hexagonal TiC (space group P-6m2) by PBEsol+DMFT -> largest lasting moment of a d shell in the paramagnet 0.000 μB, largest instantaneous moment of a d shell 1.508 μB, mass enhancement of the quasiparticles 1.057
RuN2 (space group Pnnm), +3% uniaxial strain along [001] by r2SCAN -> volume 9 Å³/atom
rhombohedral Mg4Te7O (space group R3) by r2SCAN -> hole mass (harmonic mean over directions) 0.457 m_e
SnHfSiGeO7 (space group P1) by HSE06 -> theoretical band gap 4.1 eV
orthorhombic Ti6HfNb2In3 (space group Cmmm), +1.2% isotropic strain within the (001) plane by r2SCAN (remark: without LO-TO splitting) -> highest zone-center phonon frequency 244 cm-1
orthorhombic Pb7CdTe8 (space group Pmmm) by PBEsol -> lowest optical phonon at the zone centre (negative if imaginary) -38.01 cm⁻¹
tetragonal Zr2CuAs4 (space group P-4m2), -1.5% isotropic strain within the (001) plane by MACE-MPA-0 (machine-learned potential) -> lowest optical phonon at the zone centre (negative if imaginary) 81.55 cm⁻¹
monoclinic BaPbHf2O6 (space group Cm) by PBEsol (remark: doubtful) -> hole mass (harmonic mean over directions) 4.269 m_e